## ScRh₂Sb [I4/mmm, no. 139]
r²SCAN results
rigidity modulus: 65 GPa
elastic modulus: 172 GPa

## La₄ZnO₄TeSe₂ (105) surface [I-4m2, no. 119]
r²SCAN results
remark: may be polar
E_surf: 0.8 J/m^2

## VS₃ [P2₁/m, no. 11]
r2SCAN+rVV10 results
E_exf: 22.1 meV/Å²
exfoliation energy per unit area without the van der Waals term: 4.5 meV/Å²

## NaLi₅Cu₃Sn₃ [P3m1, no. 156]
r2SCAN, with faces that a learned potential relaxed and DFT didn't results
energy of formation of a 5 nm nanocrystal based on surface slabs optimised with an ML potential instead of DFT: -0.200 eV per atom

## CaCrB₄ [Cmmm, no. 65]
r²SCAN results
density: 3.75 g cm⁻³
energy relative to competing phases: -5 meV per atom
atomization energy per atom: 5.49 eV per atom

## ZnBeTe2 [I-42d], (102) surface, slab: large
the study of adsorption in HSE06 (starting from r2SCAN's structures) results
CO adsorption energy (HSE06): -0.68 eV

## Mg2RhAgSb2 [P21/m]
r2SCAN+rVV10 results
magnetic moment: 0.0 μB/atom

## AgGaSe2 [P-4m2]
r2SCAN+rVV10 results
E_form: -0.5 eV per atom
experimental value: AgGaSe2 (I-42d): formation enthalpy -239.4 kJ/mol (298 K, EMF)

## Rh₅Cd₂SiB₂ [P4/mbm, no. 127]
r²SCAN results
magnetic moment: 0.0 μB/atom

## LiNi₄Zn₄GaGe₂ [Imma, no. 74]
HSE06 results
calculated band gap: 0.0 eV

## BaZn₃Al₂ [Cmmm, no. 65]
r²SCAN results
E_form: -0.2 eV per atom

## HgIn₂(P₂S₆)₂ [P2, no. 3]
HSE06 results
bandgap calculated with spin–orbit coupling (SOC): 2.18 eV

## Al₂Hf₂O₇ (331) surface [Fd-3m, no. 227]
r²SCAN results
remark: perhaps lowered by a distortion
E_surf: 1.1 J/m^2

## LiCuTe [F-43m]
an optimally tuned hybrid with spin-orbit coupling results
calculated band gap: 2.2 eV

## Sc2ON [I41/amd]
r²SCAN results
density: 4.46 g cm⁻³
atomization energy per atom: 6.68 eV per atom
total density of states (TDOS) at EF: 0.256 per eV per atom

## ordered ZnGe₀.₅Si₀.₅P₂ [I-4, no. 82]
HSE06 results
calculated smallest direct gap: 2.07 eV
bandgap calculated with spin–orbit coupling (SOC): 1.87 eV

## Ac₂SiO₅ [P2₁/c, no. 14]
PBE0 results
cell volume per atom: 16 Å3/atom

## K₄MgAl₂SiO₈ [P-4, no. 81]
r²SCAN results
cell volume per atom: 15 Å3/atom

## Na₂Li₂ZnTeO₆ [C2/m, no. 12], ion: O, by: vacancy, directions: 1
a learned potential (on structures that it relaxed and DFT didn't) results
MLIP migration energy for vacancy-mediated O diffusion along the most favorable pathway: 2.41 eV

## TiNbAl [I4mm, no. 107]
PBEsol results
cell volume per atom: 17 Å3/atom

## LiY2CuSe4 [Pmc21]
r²SCAN results
Eb (hydrogenic acceptor): 63.7 meV
acceptor Bohr radius: 8.1 Å
hydrogenic donor ionization energy ED: 116.0 meV
effective Bohr radius of a hydrogenic donor: 4.4 Å
ε_static (point-charge screening): 14.0

## Fe₅Si₂Te₂ [P4₂/m, no. 84]
r²SCAN results
cell volume per atom: 17 Å3/atom

## ordered Sn₀.₂Si₀.₈ [I4₁/a, no. 88]
r2SCAN+rVV10 results
bulk modulus: 84 GPa

## Sr₂Cu₂ThS₅ [C2/m, no. 12]
r²SCAN results
calculated smallest direct gap: 1.31 eV